* amorphous oxide of In and Ga in the atomic ratio 1:1, H atom (neighbours Ga at 1.59 Å (which has 4 O), In at 2.01 Å (5 O); nearest O at 2.37 and 2.54 Å) at an O vacancy with one H 3.2 Å away (charge -1; as H on metal; the missing O was bonded to 3 In and 1 Ga; the metals nearest to the vacant site are Ga at 1.7 Å, In at 1.8 Å, In at 2.5 Å, Ga at 3.6 Å and Ga at 3.7 Å): HSE06 on r²SCAN geometries (remark: such values missed their lab check, which had only other elements; a learned potential made the glass; metals trap two of the electrons, and in HSE06 such forms are almost never as stable as charge +1) quadrupolar coupling C_Q(²H) 0.076 MHz, asymmetry ηQ of the quadrupole coupling tensor 0.16
* amorphous oxide of Ga and Zn in the atomic ratio 1:5, Zn atom (bonded to 4 O; 3.74 Å from the defect) at an O vacancy (charge 0; the missing O was bonded to 1 Ga and 3 Zn; nearest metals Zn at 1.5 Å, Zn at 1.6 Å, Zn at 1.6 Å, Ga at 2.6 Å and Zn at 3.2 Å): r2SCAN (remark: such values missed their lab check; a learned potential made the glass) ⁶⁷Zn quadrupole coupling constant (C_Q) -29.6 MHz, asymmetry ηQ of the quadrupole coupling tensor 0.53
* cubic yttrium sesquioxide, copper replacing yttrium, charge +2, spin 1, on the Y site with 6 O at a mean 2.28 Å, about C1 symmetry, nucleus: O with 1 Cu at 1.88 Å and 3 Y at 2.29 to 2.40 Å, 3.05 Å from the atom with the most spin: HSE06 (remark: a lower, rearranged state exists) ¹⁷O isotropic hyperfine coupling constant -1.13 MHz, anisotropic ¹⁷O hyperfine coupling constant b (A∥ = a + 2b) -2.12 MHz, electric quadrupole interaction constant eQV_zz/h of O-17 -7.09 MHz, asymmetry of the EFG tensor 0.24, atomic spin population (Voronoi partitioning) 0.022 electrons, p-projected spin magnetization within the atom's PAW sphere 0.020 electrons
* (CH3)3CNH2 on O-precovered Mo(110) (10.7 O/nm²), surface cell area 1.12 nm²: optB88-vdW//rev-vdW-DF2 (remark: the same calculation in rev-vdW-DF2 missed its lab check on clean surfaces; the layer has a lower arrangement that the search missed) adsorption energy, with more negative values meaning stronger binding -1.56 eV
* amorphous InGaZnO_x (In/Ga/Zn molar ratio 1/3/6), Ga atom (with a share of the trapped electrons; neighbours O at 1.86, 1.87 and 1.94 Å; nearest metal Ga at 2.47 Å; 3.95 Å from the defect) at interstitial H (charge -1; as a hydroxyl; nearest metals Zn at 2.4 Å, In at 2.6 Å, Ga at 2.6 Å, Ga at 2.6 Å and Zn at 2.7 Å): r²SCAN ΔSCF (remark: not checked against measurements; a learned potential made the glass; metals trap two of the electrons, and in HSE06 such forms are almost never as stable as charge +1; without the cell's charged background, about 0.2 eV higher per unit of positive charge) Ga 2p binding energy relative to the average for gallium in the defect-free film -0.91 eV
* SiC (carborundum) (space group P6_3mc), Nb_Si at the C core of the vacancy-type Frank partial, polytype 4H, Burgers vector b = 1/4[0001], line sense ⟨11-20⟩, fault lying in (0001), best core structure located, defects 12.3 Å apart along the core: HSE06 on r²SCAN geometries (remark: not checked against measurements) equilibrium charge state q at the dislocation core for EF = E_VBM + Eg/2 0.00 e, most stable charge state in the bulk with the Fermi level at mid-gap 1 e, core-site defect level (+1/0) above bulk Ev 1.56 eV, charge transition level ε(+1/0) in the bulk, relative to the VBM 2.09 eV, charge transition level ε(0/-1) in the bulk, relative to the VBM 2.82 eV
* pristine platinum (111) substrate, O atom (in CO; bonded to C) of the adsorbed product of the step CCTBA → CO* + C11H10Co2O5* (CCTBA dissociates at its Co-C bond), surface coverage 0.94 nm⁻²: r²SCAN ΔSCF on r²SCAN+rVV10 geometries (remark: not checked against measurements; the program warned about the relaxation's electronic state; the product may have lower forms) ΔEB(O 1s) + Φ(adsorbate-free surface), relative to gaseous Co2(CO)6(HC≡CtBu), O bonded to C -3.38 eV, initial-state part of the O 1s shift (relative to O bonded to C in gaseous CCTBA, after adding the adsorbate-free surface's work function) -0.51 eV, final-state (screening) part of the O 1s shift (relative to O bonded to C in gaseous CCTBA, after adding the adsorbate-free surface's work function) -2.87 eV
* pristine cobalt (0001) substrate, Al atom (in CH3Al; bonded to C, and to 3 Co of the surface) of reacted AlHMe2 (split into CH3Al (on Co), H (on Co) and CH3 (on Co)), surface coverage 1.19 nm⁻²: r²SCAN on r²SCAN+rVV10 geometries (remark: other products may be lower) Al Bader charge (ground state) 1.74 e, net Bader charge of the core-ionized aluminum atom, core-hole charge included 0.68 e, adsorbate Bader electron gain in the core-hole state (overstates charge transfer) 1.90
* the aqueous cleavage of the Si-C bond of SiH-CH2 at a corner of the cage Si4(CH2)6, whose other corners bear H (a cluster model of SiC) by OH⁻, 3 further explicit waters, etchant at 1 mol/L, an alternative to the lowest path found, direct path with no adduct: ωB97M-V/SMD//B3LYP-D4 (remark: this method missed its lab check) largest free energy barrier at 25 °C measured from the reactants or any preceding minimum 135.1 kJ mol⁻¹
* H/Ge(100)-(2×1) with H-Ge-Ge-H dimers, etch step (*Ge)2(*GeH)Ge(OH) + H2O(g) + NH3(g) → (*Ge)2Ge(OH)2 + *GeH2 + NH3(g) (H2O breaking the Ge-Ge dimer bond, with NH3 as the proton's relay), 1.28 nm² surface cell: HSE06-D3(BJ)//r²SCAN+rVV10 (remark: its k-points omit Γ, so the gap may be too wide) calculated electronic band gap of the thin slab prior to the step, with surface states included 1.75 eV, E_HOMO − E_vac of the slab before reaction -5.12 eV, E_LUMO (slab, before reaction, vs. vacuum) -3.37 eV
* slab model of the orthorhombic Pca21 Hf0.5Zr0.5O2 (100) surface (free-standing, 6 cation layers), polar axis c, alternating Hf and Zr cation planes, 1×2 surface supercell, unpassivated, 2 Sm_Hf + 1 V_O per 51 Å² cell, dopants in the middle layers: r²SCAN+rVV10 (remark: not checked against measurements; the doped film is only metastable; the k-mesh can miss a band edge; 4f levels left out) ionization energy of the face with the higher pre-doping vacuum level 7.38 eV, surface ionization energy, face with the lower undoped-film vacuum level 7.65 eV, EA of the face with the higher vacuum level before doping 3.44 eV, χ, face with the lower vacuum level pre-doping 3.71 eV, calculated energy band gap (counting any surface states) 3.94 eV
* amorphous oxide of Ga and Zn in the atomic ratio 1:1, 12 O atoms (those within 4 Å of the defect) at an O vacancy (charge +2; the missing O was bonded to 2 Ga and 1 Zn; nearest metals Ga at 3.0 Å, Zn at 3.0 Å, Ga at 3.0 Å, Ga at 3.0 Å and Ga at 3.7 Å): r2SCAN (remark: not checked against measurements; a learned potential made the glass; includes a lasting rearrangement of the glass; without the cell's charged background, about 0.2 eV higher per unit of positive charge) average O 1s XPS binding-energy shift (initial-state approximation, referenced to the same atoms without the defect) 0.24 eV
* amorphous In-Ga-Zn oxide (In:Ga:Zn = 2:1:3), Zn atom (with a share of the trapped electrons; neighbours O at 2.02, 2.08 and 2.10 Å; nearest metal Zn at 2.43 Å; 1.63 Å from the defect) at an O vacancy (charge 0; the missing O was bonded to 1 In, 1 Ga and 2 Zn; nearest metals Zn at 1.6 Å, Zn at 1.6 Å, In at 2.0 Å, Ga at 2.3 Å and Zn at 3.3 Å): r²SCAN ΔSCF (remark: not checked against measurements; a learned potential made the glass) Zn 2p binding energy relative to the average for zinc in the defect-free film 0.01 eV
* amorphous oxide of In and Zn in the atomic ratio 5:1, O atom (of a hydroxyl; neighbours In at 2.18 Å (which has 6 O), In at 2.29 Å (6 O), In at 2.56 Å (6 O); H at 0.975 Å; 0.97 Å from the defect) at interstitial H (charge +1; as a hydroxyl; nearest metals Zn at 2.5 Å, In at 2.6 Å, In at 2.7 Å, In at 2.9 Å and In at 3.1 Å), convolved with a 1 eV broadening function, energies calibrated on the observed peak of ZnO: LAK with a full core hole on r²SCAN geometries (remark: not checked against measurements; a learned potential made the glass) O K-edge absorption cross section at the 1st of 3 peaks 1.01 Mb, σ_peak (O K-edge, 2nd of 3 peaks) 1.37 Mb, absolute height of the 3rd of 3 oxygen K-edge absorption peaks 0.49 Mb
* H_i near the a-Al2O3/a-Si3N4 interface, 1.1 Å from interface 2 in a-Si3N4, bonded to 1 O for q = +1 and to 1 Al + 1 Si for q = -1: TASK (remark: one site in one model; shallow levels aren't counted; its depth differs with its charge) stable defect charge at EF − EV = 0, with EV that of a-Si3N4 1 e, thermodynamically stable charge state for EF at the a-Si3N4 CBM -1 e
* MgZnSe2 (space group P-4m2), tungsten replacing zinc, alloy with ordered site occupancies: DD-RSH-CAM highest stable charge state 2 e, lowest stable charge state -1 e
* amorphous oxide of Ga and Zn in the atomic ratio 5:1, O atom (neighbours Ga at 1.82 Å (which has 4 O), Zn at 1.95 Å (4 O), Ga at 2.01 Å (4 O); 2.88 Å from the defect) at an O vacancy (charge 0; the missing O was bonded to 3 Ga; nearest metals Ga at 1.5 Å, Ga at 1.5 Å, Ga at 2.0 Å, Ga at 3.2 Å and Zn at 3.3 Å): r²SCAN with half a core hole (remark: such values missed their lab check; a learned potential made the glass) O K-edge XANES onset shift (same atom, with defect minus without) -1.02 eV, O K-edge XAS spectral centroid relative to that of the same atom in the absence of the defect -0.32 eV
* hydroxylated wurtzite ZnO(10-10), with 3.0 terminal OH, 3.0 bridging OH and 3.0 H2O per nm², C atom (in C5H5Mg; bonded to H, 2 C and Mg; one of 5 alike) of the adsorbed product of the step O-H* + MgCp2 → O-Mg(C5H5)* + CpH, coverage 0.75 per nm²: HSE06 ΔSCF on r²SCAN+rVV10 geometries (remark: its lab check passed, but had no case like this; the product may have lower forms) binding energy Eb of the carbon 1s level with respect to the vacuum level of the surface without adsorbates (calibrated to one measured line) 288.36 eV
* amorphous InGaZnO_x (In/Ga/Zn molar ratio 1/3/2), O atom (bonded to 2 Ga and 1 Zn; 3.48 Å from the defect) at an O vacancy holding one H (charge +1; as H on metal; the missing O was bonded to 2 Ga and 2 Zn; nearest metals Zn at 1.7 Å, Ga at 1.9 Å, Ga at 2.3 Å, Zn at 2.4 Å and Ga at 3.4 Å): LAK on r²SCAN geometries (remark: such values missed their lab check; a learned potential made the glass) oxygen-17 quadrupolar coupling C_Q 3.00 MHz
* cubic boron nitride, iron interstitial, 1 × 10²⁰ cm⁻³ defects in the +1 charge state, 1 unpaired electron each, excluding scattering by free carriers: HSE06 (partly with r²SCAN force constants) + T-matrix and Boltzmann transport (remark: the same calculation in r2SCAN missed its lab check on dopants that give free carriers; the defect's scattering is probably a little low; leaves out scattering by the defect's spin or reorientation; from a small supercell, whose images affect the defect strongly; rough, as a distortion around the defect is nearly unstable) mean defect-induced phonon scattering rate at 3 THz 12 ns⁻¹, mean defect-induced phonon scattering rate at 4 THz 460 ns⁻¹, mean defect-induced phonon scattering rate at 6 THz 560 ns⁻¹, mean defect-induced phonon scattering rate at 8 THz 230 ns⁻¹, mean defect-induced phonon scattering rate at 12 THz 300 ns⁻¹, mean defect-induced phonon scattering rate at 16 THz 200 ns⁻¹
* GaAlSb2 (space group P-4m2), iron replacing gallium, alloy with ordered site occupancies: DD-RSH-CAM shortest Fe–Sb bond length, q = 0 2.68 angstrom, off-center distance of the Fe dopant, charge state 0 0.01 angstrom, shortest Fe–Sb bond length, q = -1 2.69 angstrom, off-center distance of the Fe dopant, charge state -1 0.02 angstrom
* wurtzite AlN (space group P63mc), Pt on Al's site, charge +1, 2 unpaired electrons, no free-carrier scattering, 1e20 defects/cm³, averaged over directions: PBEsol (partly with r²SCAN force constants) + T-matrix and Boltzmann transport (remark: the same calculation in r2SCAN missed its lab check on dopants that give free carriers; the defect's scattering is probably a little low; leaves out scattering by the defect's spin or reorientation) phonon thermal conductivity at 200 K 115 W/mK, phonon thermal conductivity at 400 K 81.9 W/mK, phonon thermal conductivity at 600 K 62.3 W/mK
* amorphous oxide of In and Zn in the atomic ratio 2:1, In atom (bonded to 5 O; 3.95 Å from the defect) at interstitial H (charge -1; as H on metal; nearest metals Zn at 1.7 Å, In at 2.1 Å, In at 2.2 Å, In at 3.0 Å and In at 3.0 Å): r2SCAN (remark: not checked against measurements; a learned potential made the glass; usually not the lowest form at this charge; without the cell's charged background, about 0.2 eV higher per unit of positive charge; with the core hole its sign may differ) initial-state ΔBE(In 1s) vs. the In mean in the defect-free film -0.07 eV, initial-state ΔBE(In 1s) vs. the same atom without the defect -0.04 eV
* substitutional platinum on an nickel site in a-Ni50Ta50, avg. over sites: PBEsol on r²SCAN geometries (remark: the same calculation in r2SCAN missed its lab check; a learned potential made the glass; only 2 sites gave a value; sites were chosen for an easy hop of the host's atom) difference in vacancy-mediated diffusion activation energy from Ni self-diffusion, taken as barrier difference less vacancy binding energy -0.01 eV